Computed values

| Formula | Symmetry | Case | Functional | Remark | Result |
|---|---|---|---|---|---|
| In-Ga-Zn oxide (amorphous, 3:2:1 metal atomic ratio) | - | Ga atom (bonded to 4 O; 2.88 Å from the defect) at interstitial H (charge -1; as a hydroxyl; nearest metals Ga at 2.3 Å, In at 2.3 Å, In at 2.6 Å, In at 2.9 Å and Ga at 2.9 Å) | r2SCAN | not checked against measurements; a learned potential made the glass; it may ionize in a larger cell; metals trap two of the electrons, and in HSE06 such forms are almost never as stable as charge +1; without the cell's charged background, about 0.2 eV higher per unit of positive charge; with the core hole its sign may differ | ΔEB(Ga 1s, initial state) with respect to the pristine-film Ga average 0.01 eV; initial-state Ga 1s core-level binding energy shift relative to the same atom in the defect-free structure -0.02 eV |
| (Mg, Zr) co-doped layered hexagonal AlN with 16.7% Mg and 16.7% Zr on the cation sites, layers held flat | - | εxx = εyy = 0% referred to the wurtzite phase's (0001) plane, one SQS realization, Al32Mg8Zr8N48 | HSE06 on r2SCAN+rVV10 geometries | not checked against measurements | ΔE vs. wurtzite film 249.1 meV per formula unit |
| GaH(C2H5)2 + H2 → GaH2(C2H5) + C2H6 (gas-phase protonolysis) | - | - | ωB97X-D3(BJ) | - | activation entropy ΔS‡ at 298 K and 1 bar for the singlet pathway from isolated reactants -123.4 J/(mol K); ΔZPE‡ (singlet, relative to separated reactants) 13.5 kJ/mol |
| near-interface Ga dangling bond with three N back-bonds at SiO2 on both polar faces of GaN | - | 0.7 Å into the GaN from interface 1, the Ga face, (0001), of GaN against SiO2, total charge 0, reaction: Ga-H → bare Ga + H on a nearby anion | r2SCAN | one path at one site in one model; more than one step, with one saddle converged; only H's modes are counted; not checked against measurements | ZPE correction to the forward barrier (H) -0.050 eV; forward-barrier shift from zero-point motion with deuterium -0.035 eV; zero-point shift of the backward barrier, protium -0.135 eV; zero-point shift of the backward barrier, ²H -0.096 eV; ZPE correction to the reaction energy (H) 0.086 eV; ΔE_ZPE (reaction, D) 0.061 eV |
| zincblende GaSb | F-43m | Ir_Ga | r2SCAN+rVV10 with HSE06 band edges | an unsure finite-size correction; such peaks were too low in GaN | luminescence peak if a centre of charge -1 captures a hole radiatively 0.53 eV |
| Si–Si bond scission by OH⁻ in water for the silicon model cluster Si(SiH3)2(OH)–SiH3 | - | no extra explicit H2O, [etchant] = 1 M, associative mechanism | ωB97M-V/SMD//B3LYP-D4 | this method missed its lab check; with so few waters the barrier may be far off | ΔG‡(25 °C, largest rise from reactants or any earlier minimum) 58.1 kJ/mol; log10 of the per-bond transition state theory rate in s⁻¹ at 25 °C in 1 M etchant 2.6 |
| wurtzite GaN with Zn on 16.7% of the cation sites and Ti on 16.7% of the cation sites | - | (0001) film at +2% biaxial strain, one quasi-random Ga32Zn8Ti8N48 cell, uniform polarization reversal through the layered hexagonal structure | HSE06 on r2SCAN+rVV10 geometries | not checked against measurements | polarization switching barrier 325.5 meV per formula unit |
| wurtzite AlN | P63mc | W on Al's site, charge +1, spin 1, about C3v symmetry, nucleus: N with 4 Al at 1.91 to 1.99 Å and 1 W at 2.72 Å, 2.72 Å from the atom with the most spin | r2SCAN on HSE06 geometries | - | ¹⁴N nuclear quadrupole coupling constant 0.97 MHz; spin density integrated over the atom's Voronoi cell 0.012 electrons |
| amorphous In-Ga oxide (In:Ga = 1:1) | - | O atom (neighbours Ga at 1.86 Å (which has 3 O), In at 2.13 Å (6 O), In at 2.17 Å (6 O); 2.97 Å from the defect) at an O vacancy holding one H (charge 0; as H on metal; the missing O was bonded to 2 In and 1 Ga; nearest metals Ga at 2.0 Å, In at 2.0 Å, In at 2.1 Å, In at 3.7 Å and Ga at 3.7 Å) | HSE06 on r2SCAN geometries | not checked against measurements; a learned potential made the glass; it may ionize in a larger cell; this form is never the stable one in HSE06 | ¹⁷O a_iso -74.6 MHz; ¹⁷O hyperfine coupling Axx (smallest-magnitude principal value) -66.6 MHz; principal ¹⁷O HFCC (middle in magnitude) -67.1 MHz; ¹⁷O hyperfine principal value (largest in magnitude) -90.1 MHz |
| α-cristobalite SiO2(101) with a single-silanol density of 4.9 nm⁻² | - | reaction Si-O-H* + ZrCl4 → Si-O-ZrCl3* + HCl (next cycle's ligand exchange; following O-H* + SiCl4 → O-SiCl3* + HCl and then O-SiCl3* + H2O → O-SiCl2(OH)* + HCl and then O-SiCl2(OH)* + H2O → O-SiCl(OH)2* + HCl and then O-SiCl(OH)2* + H2O → O-Si(OH)3* + HCl; the grafted Si is bonded to one O of the surface), A_cell = 1.63 nm² | r2SCAN+rVV10 | - | E_HOMO (slab, vs. vacuum, after reaction, any gas product removed) -7.97 eV; slab ε_LUMO referenced to the vacuum level (after the step, any evolved gas removed) -3.16 eV; shift in the cell's dipole toward the vacuum after the step and purge of any gaseous product, referenced to the pre-step surface -0.51 e Å |
| reconstructed β-Si3N4(0001) without any termination | - | one impact of a neutral 25 eV Ne atom, perpendicular impact, aimed 1.78 Å laterally from a N atom 0.8 Å beneath the top and 0.46 Å from a Si atom 1.9 Å beneath the top, 0 K slab, at the instant of greatest force on the projectile | r2SCAN | not checked against measurements; one trajectory, not a mean | potential energy change ΔE_pot from the resting slab and far-off projectile 15.20 eV |
| diffusion of the N vacancy along the Σ5 (001) twist grain boundary in rock-salt TiN | - | - | PBEsol | not checked against measurements | E_segr vs the same defect in bulk TiN (<0 = bound) -1.06 eV |
| Zr substituting for Hf at the (100) twin boundary in monoclinic HfO2 | - | q = 0, 1 solute atom per 1.10 nm² | r2SCAN | not checked against measurements | Rice-Wang strengthening energy per solute atom (positive = strengthening, negative = embrittling), solute in its most stable site on either fracture surface -0.17 eV; change in work of separation per area, solute in the most favourable surface site on either side of the fracture -0.02 J/m²; surface binding energy of the solute with respect to a substitutional site in bulk HfO2, most stable site on either fracture surface, negative for binding -0.18 eV |
| 4H-SiC/SiO2 heterostructure formed on the polar faces | - | C atom (bonded to 4 Si at 1.85 to 2.14 Å; 3.0 Å from the defect's centre; 3.9 Å into the 4H-SiC from the interface at the Si face (0001) of 4H-SiC) at a C vacancy (charge -2; 6.4 Å into the 4H-SiC from the interface at the Si face (0001) of 4H-SiC) in a stack | PBEsol ΔSCF on HSE06 geometries | atoms' shifts narrowly missed their lab check; one small model of the interface | ΔBE(C 1s) vs. the interior average of defect-free 4H-SiC -1.24 eV; C 1s core-level shift in the initial-state approximation, relative to the average for atoms inside the 4H-SiC in the absence of the defect -1.03 eV; screening contribution to the C 1s binding-energy shift, referenced to the average peak position inside the 4H-SiC without the defect -0.21 eV |
| Be-Zr co-doped wurtzite GaN with 4.17% Be and 4.17% Zr on the cation sites | - | cell and ions relaxed to zero stress, single Ga44Be2Zr2N48 SQS cell | HSE06 | not checked against measurements | cell parameter a 3.189 Å; c 5.167 Å |
| amorphous In-Zn oxide (In:Zn = 1:2) | - | O atom (bonded to 2 In and 1 Zn; 3.76 Å from the defect) at an O vacancy holding two H (charge 0; as two H on metals; the missing O was bonded to 2 In and 2 Zn; nearest metals In at 2.1 Å, Zn at 2.2 Å, Zn at 2.4 Å, In at 2.8 Å and Zn at 3.0 Å) | HSE06 on r2SCAN geometries | such values missed their lab check; a learned potential made the glass; includes a lasting rearrangement of the glass | oxygen-17 quadrupolar coupling C_Q 3.56 MHz |